Computed values

tetragonal La3N6W2 in I4/mmm
functional: r2SCAN
absorptive part of the interband relative permittivity at 0.5 eV: 37
absorptive part of the interband relative permittivity at 0.75 eV: 22
absorptive part of the interband relative permittivity at 1 eV: 13
absorptive part of the interband relative permittivity at 1.25 eV: 5.8
absorptive part of the interband relative permittivity at 1.5 eV: 4.5
absorptive part of the interband relative permittivity at 2 eV: 2.7

La5Ru2Ag in I4/mcm
functional: r2SCAN
wavelength of the dip in reflectivity: 410 nm
reflectivity at the dip wavelength: 53 %

Cs4CdBi2 in R-3m
functional: r2SCAN+rVV10
CBM effective mass: 0.26 m0

tetragonal AlIrZr4 in I422
functional: r2SCAN
worst-axis ρ_0λ: 42.3 ×10⁻¹⁶ Ω m²